Calculated properties

[r2SCAN] rhombohedral Nb₂CSe₂ [R3̄m]: average DOS within approximately ±0.2 eV of the Fermi level = 0.209 states/eV per atom
[BEEF-vdW] Y2Mn2Ga2C [C2/m]: average DOS within approximately ±0.2 eV of the Fermi level = 0.815 states/eV per atom, near-E_F spin polarization = -21.51 %
[HSE06] tetragonal Ni₈Si [I4/mmm]: average DOS within approximately ±0.2 eV of the Fermi level = 0.338 states/eV per atom, near-E_F spin polarization = -36.87 %, largest local spin magnetic moment μ_spin = 0.801 Bohr magnetons
[r2SCAN] orthorhombic In₄NAs₃ [Pmm2], -0.75% biaxial strain in the (001) plane: average DOS within approximately ±0.2 eV of the Fermi level = 0.033 states/eV per atom, elastic strain energy = 0.844 meV atom⁻¹, mean in-plane normal stress in the tension-positive convention = -0.646 GPa
[OFR2] ZrNiGe4 [P4/mmm]: average DOS within approximately ±0.2 eV of the Fermi level = 0.438 states/eV per atom
[r2SCAN] cubic PuPt [Pm3̄m]: average DOS within approximately ±0.2 eV of the Fermi level = 3.799 states/eV per atom, average v_F = 1.307 10⁵ m/s, near-E_F spin polarization = 90.93 %, largest local spin magnetic moment μ_spin = 5.356 Bohr magnetons, relative energy E_rel (reference: Cmcm structure) = 270.4 meV atom⁻¹
[SCAN+rVV10] monoclinic NbPt₂S₄Se₂ [C2/m]: average DOS within approximately ±0.2 eV of the Fermi level = 0.460 states/eV per atom
[PBEsol] FeNi2 [P-3m1]: average DOS within approximately ±0.2 eV of the Fermi level = 0.903 states/eV per atom, average v_F = 3.436 10⁵ m/s, near-E_F spin polarization = -51.32 %, largest local spin magnetic moment μ_spin = 2.397 Bohr magnetons, spin-orbit-induced magnetic anisotropy energy (positive for an easy axis) = 0.103 meV atom⁻¹, magnetocrystalline anisotropy energy density (positive for an easy axis) = 1.556 MJ/m³
[HSE06] tetragonal AgAu₂InBi₂ [P4̄m2]: average DOS within approximately ±0.2 eV of the Fermi level = 0.289 states/eV per atom
[rev-vdW-DF2] orthorhombic Zr₂Te [Cmcm], -1.5% biaxial strain in the (010) plane: average DOS within approximately ±0.2 eV of the Fermi level = 0.704 states/eV per atom
[PBEsol] tetragonal BaCu₂SnGe [I4mm], +2.4% biaxial strain in the (001) plane: average DOS within approximately ±0.2 eV of the Fermi level = 0.440 states/eV per atom, elastic strain energy = 8.719 meV atom⁻¹, mean in-plane normal stress in the tension-positive convention = 2.635 GPa
[r2SCAN] orthorhombic Co₇Rh [Imm2]: average DOS within approximately ±0.2 eV of the Fermi level = 0.808 states/eV per atom, near-E_F spin polarization = -64.44 %, largest local spin magnetic moment μ_spin = 1.936 Bohr magnetons
[r2SCAN] hexagonal Nb₂V₃N₅ [P6̄m2]: average DOS within approximately ±0.2 eV of the Fermi level = 0.124 states/eV per atom
[LDA] trigonal GaSbSe₂Te [P3m1]: average DOS within approximately ±0.2 eV of the Fermi level = 0.127 states/eV per atom
[HSE06] Hf2V2C3N [R-3m]: average DOS within approximately ±0.2 eV of the Fermi level = 0.168 states/eV per atom, Hill-averaged shear modulus G_H = 206.1 GPa, polycrystalline Young's modulus (Hill) = 498.6 GPa, C11 = 556.1 GPa, C12 = 158.5 GPa, C13 = 151.0 GPa
[r2SCAN] TiPtAl [P63/mmc]: average DOS within approximately ±0.2 eV of the Fermi level = 0.647 states/eV per atom
[HISS] orthorhombic Mo₃Pt₅ [Pmm2]: average DOS within approximately ±0.2 eV of the Fermi level = 0.575 states/eV per atom
[PBEsol] K2N2Cl [C2/m], +2.25% uniaxial strain along [100]: average DOS within approximately ±0.2 eV of the Fermi level = 0.544 states/eV per atom, elastic strain energy = 0.705 meV atom⁻¹, stress along the uniaxial loading direction (positive for tension) = 0.455 GPa
[BEEF-vdW] tetragonal AgCu₂I₄ [P4̄2m], at 1 GPa: average DOS within approximately ±0.2 eV of the Fermi level = 0.848 states/eV per atom
[LDA] SnSi8C [R3m]: average DOS within approximately ±0.2 eV of the Fermi level = 0.112 states/eV per atom
[WC] LuCo5 [P6/mmm]: average DOS within approximately ±0.2 eV of the Fermi level = 1.578 states/eV per atom, near-E_F spin polarization = -78.25 %, largest local spin magnetic moment μ_spin = 1.539 Bohr magnetons
[PBEsol] trigonal CoPt₂Cu₂ [P3̄m1]: average DOS within approximately ±0.2 eV of the Fermi level = 0.802 states/eV per atom, near-E_F spin polarization = -53.59 %, largest local spin magnetic moment μ_spin = 1.869 Bohr magnetons
[MS-B86bl] tetragonal Pd₆NiBi [P4/mmm], -1% uniaxial strain along [001]: average DOS within approximately ±0.2 eV of the Fermi level = 0.996 states/eV per atom, near-E_F spin polarization = -39.79 %, largest local spin magnetic moment μ_spin = 1.161 Bohr magnetons
[HSEsol] hexagonal TiVIr₆ [P6̄m2]: average DOS within approximately ±0.2 eV of the Fermi level = 0.331 states/eV per atom
[vdW-DF-cx] rhombohedral YAuSTe [R3̄m], on the lattice of LaAuSTe: average DOS within approximately ±0.2 eV of the Fermi level = 0.022 states/eV per atom
[r2SCAN] tetragonal Pt₅CuP [P4/mmm]: average DOS within approximately ±0.2 eV of the Fermi level = 0.722 states/eV per atom
[LDA] CeRu2P2 [I4/mmm]: average DOS within approximately ±0.2 eV of the Fermi level = 0.908 states/eV per atom
[LDA] trigonal Mg₂SnTe₃ [P3̄m1]: average DOS within approximately ±0.2 eV of the Fermi level = 0.052 states/eV per atom
[LDA] rhombohedral SnSi₂C₂ [R3m]: average DOS within approximately ±0.2 eV of the Fermi level = 0.139 states/eV per atom
[PBEsol] tetragonal MgSiBi₂ [P4/mmm]: average DOS within approximately ±0.2 eV of the Fermi level = 0.541 states/eV per atom, average v_F = 8.718 10⁵ m/s
[r²SCAN-L] Hf5Ru3 [P4/mmm]: average DOS within approximately ±0.2 eV of the Fermi level = 0.691 states/eV per atom
[PBEsol] SrCuO2 [Cmcm]: average DOS within approximately ±0.2 eV of the Fermi level = 0.170 states/eV per atom